Calculated properties

Task: estimate the r2SCAN+rVV10 result for FeSCl in Pca2_1.
Answer: density 2.96 g/cm³, energy above competing phases 131 meV/atom and cohesive energy 3.83 eV/atom

Task: estimate the r2SCAN+U result for lithium vanadium oxide (Li4V3O7) in P1.
Answer: net magnetic moment 0.07 μB/atom